Calculated properties

Within r2SCAN+rVV10//rev-vdW-DF2, H$_2$ on the (0001) face of ruthenium precovered by N,N′-dimethylacetamidinate at 1.9 per nm² (1.59 nm² cell, Me-amd: N,N'-dimethylacetamidinate) (remark: the same calculation in rev-vdW-DF2 missed its lab check on clean surfaces) is found to have a chemisorption or physisorption energy (negative if bound) of -0.65 eV.